Simulation summary

With HSE, we obtain for substitutional Cl on the Se site in freestanding 2H-WSe2 monolayer a charge state with the lowest formation energy at midgap EF of 1 e, a q_max (stable charge states) of 1 e and a lower limit of the stable charge-state range of 0.00 e.
Calculations on a vacancy–adatom pair (V_W with an adjacent H adatom) in isolated single-layer 2H-WS2 with dielectric-dependent range-separated hybrid r2SCAN yield a charge state with the lowest formation energy at midgap EF of 0.00 e, a q_max (stable charge states) of 1 e and a lower limit of the stable charge-state range of -2 e.
With rev-vdW-DF2, we obtain for Cr adatom on free-standing monolayer 2H-MoS2 a charge state with the lowest formation energy at midgap EF of 1 e.
With HSE, we obtain for V_Se–V_Se (adjacent, same plane) in free-standing 1T-PtSe2 monolayer a charge state with the lowest formation energy at midgap EF of 0.00 e, a q_max (stable charge states) of 1 e and a lower limit of the stable charge-state range of -1 e.
Calculations on O on B's site beside Cl on N's site in free-standing monolayer h-BN with rev-vdW-DF2 yield a charge state with the lowest formation energy at midgap EF of 0.00 e.
With dielectric-dependent range-separated hybrid r2SCAN, we obtain for O2 at the S site of a free-standing CdI2-type (1T) ZrS2 monolayer a charge state with the lowest formation energy at midgap EF of 0.00 e, a q_max (stable charge states) of 2 e and a lower limit of the stable charge-state range of -2 e.
Calculations on interstitial chromium within the layer of free-standing single-layer 2H-MoSe2 with HSE yield a charge state with the lowest formation energy at midgap EF of 0.00 e, a q_max (stable charge states) of 1 e and a lower limit of the stable charge-state range of -1 e.
Calculations on S-site P in free-standing 1T-HfS2 single layer with HSE (remark: a charge is only barely stable) yield a charge state with the lowest formation energy at midgap EF of -1 e, a q_max (stable charge states) of 2 e and a lower limit of the stable charge-state range of -1 e.
Calculations on a vacancy of Sn in free-standing monolayer 1T-SnS2 with rev-vdW-DF2 (remark: a further charge may be stable) yield a charge state with the lowest formation energy at midgap EF of 0.00 e.
With r2SCAN+rVV10, we obtain for the Mo adatom at the Se surface of suspended single-layer Janus 2H-MoSSe a charge state with the lowest formation energy at midgap EF of 0.00 e.
With r2SCAN+rVV10, we obtain for interstitial S inside the layer of free-standing monolayer TiS3 a charge state with the lowest formation energy at midgap EF of 0.00 e.
With r2SCAN+rVV10, we obtain for an adatom of Au on free-standing monolayer GaSe a charge state with the lowest formation energy at midgap EF of 0.00 e.
With r2SCAN+rVV10, we obtain for F on Se's site in free-standing monolayer PdSe2 (pentagonal) a charge state with the lowest formation energy at midgap EF of 0.00 e.
Calculations on free-standing 1T-SnSe2 monolayer with an Sn interstitial inside the layer with r2SCAN+rVV10 yield a charge state with the lowest formation energy at midgap EF of 1 e.
With dielectric-dependent range-separated hybrid r2SCAN, we obtain for O_N in free-standing monolayer β-ZrNCl a charge state with the lowest formation energy at midgap EF of 1 e, a q_max (stable charge states) of 1 e and a lower limit of the stable charge-state range of 0.00 e.
With dielectric-dependent range-separated hybrid r2SCAN, we obtain for vanadium on W's site in free-standing monolayer WSSe (Janus 2H) a charge state with the lowest formation energy at midgap EF of -1 e, a q_max (stable charge states) of 1 e and a lower limit of the stable charge-state range of -1 e.